Computed values

[PBEsol] monoclinic NiZr2Ge2(001) surface [C2/m], 8.5 Å film: γ_surf = 1.9 J/m^2
[LDA] rhombohedral AlZn2PdY4(10-10) surface [R-3m], 4.3 Å film (remark: doubtful: it includes the strain energy of another functional's geometry): γ_surf = 1.5 J/m^2
[HSE03+SOC] tetragonal InAu2Mg3(101) surface [P4/mmm], 9.4 Å film (remark: doubtful: it includes the strain energy of another functional's geometry): γ_surf = 0.9 J/m^2
[r2SCAN] tetragonal Ag5ZrSc4(110) surface [P4/mmm], 4.7 Å film: γ_surf = 1.3 J/m^2
[SevenNet-l3i5+D3(BJ) (machine-learned potential)] tetragonal ordered Cd0.4Hg0.4Zn0.2S(100) surface [I-4m2], 6.1 Å film: γ_surf = 0.5 J/m^2
[HSE06] tetragonal WCo2Si2(100) surface [I4/mmm], 5.3 Å film (remark: doubtful: it includes the strain energy of another functional's geometry): γ_surf = 2.7 J/m^2
[MACE-MPA-0 (machine-learned potential)] trigonal MoVC(11-20) surface [P3m1], 4.4 Å film: γ_surf = 2.9 J/m^2
[PBEsol] GaAs [P42/mnm], (100) surface, 6.9 Å film: γ_surf = 0.5 J/m^2 [observed: GaAs (F-43m): surface energy = 0.73 J/m² (single crystal, (110) face, indentation bend fracture)]
[SG4] monoclinic Sn6Cu4AuCo(100) surface [C2/m], 18.7 Å film (remark: doubtful: it includes the strain energy of another functional's geometry): γ_surf = 1.2 J/m^2
[SevenNet-0 (machine-learned potential)] tetragonal In5Co(100) surface [I4/mcm], 10.4 Å film: γ_surf = 0.3 J/m^2
[LDA] YNi2Al2 [I4/mmm], (100) surface, 8.1 Å film (remark: doubtful: it includes the strain energy of another functional's geometry): γ_surf = 1.7 J/m^2
[MS-B86bl] orthorhombic IrCeSb(010) surface [Pnma], 9.1 Å film (remark: doubtful: it includes the strain energy of another functional's geometry): γ_surf = 1.1 J/m^2
[PBEsol] hexagonal CoRu3(10-10) surface [P63/mmc], 4.6 Å film: γ_surf = 3.2 J/m^2
[HSE06] CaGe3 [I4/mmm], (101) surface, 12.6 Å film (remark: doubtful: it includes the strain energy of another functional's geometry): γ_surf = 0.6 J/m^2
[r2SCAN] LiSr2RuO6 [I4/m], (100) surface, 5.4 Å film: γ_surf = 1.0 J/m^2
[HISS+SOC] monoclinic HfTlS2F(010) surface [P21/m], 12.7 Å film (remark: doubtful: it includes the strain energy of another functional's geometry): γ_surf = 0.5 J/m^2
[SevenNet-0 (machine-learned potential)] orthorhombic Bi2CsF7(100) surface [Cmmm], 14.5 Å film: γ_surf = 0.2 J/m^2
[HSE06] KBS2 [R-3c], (10-11) surface, 10.7 Å film: γ_surf = 0.2 J/m^2
[r2SCAN+SOC] tetragonal TiCs2ClBr5(100) surface [I4mm], 3.7 Å film (remark: doubtful: it includes the strain energy of another functional's geometry): γ_surf = 0.1 J/m^2
[HSE12] Au8Ag3Al2 [Cmmm], (010) surface, 7.5 Å film (remark: doubtful: it includes the strain energy of another functional's geometry): γ_surf = 1.1 J/m^2
[PBEsol+SOC] tetragonal Al3ZnCo2(101) surface [P4/mmm], 5.5 Å film: γ_surf = 2.1 J/m^2
[PBEsol] Ca2Ag [I4/mmm], (100) surface, 7.3 Å film: γ_surf = 0.8 J/m^2
[SevenNet-l3i5+D3(BJ) (machine-learned potential)] orthorhombic Pb2SrF6(001) surface [Immm], 6.2 Å film: γ_surf = 0.5 J/m^2
[SevenNet-l3i5 (machine-learned potential)] orthorhombic NbAlO4(010) surface [P21212], 7.4 Å film: γ_surf = 1.1 J/m^2